Simulation summary

Q: What does PBEsol on rescaled r²SCAN geometries give for (111) cleavage with In replacing Ir atoms at the fracture plane in Ir (iridium) (space group Fm-3m, #225) (3.91 In per nm² or 1 per 4 primitive cells of the plane, neutral cell, cut between atomic planes 2.22 Å apart) (remark: the same calculation in r2SCAN missed its lab check)?
A: The change in relaxed cleavage energy per indium atom (energy of segregation from the crystal to the cleaved surface, negative means embrittlement) is -1.63 eV and the relative change in relaxed W_sep vs. the pure crystal is -19.3 %.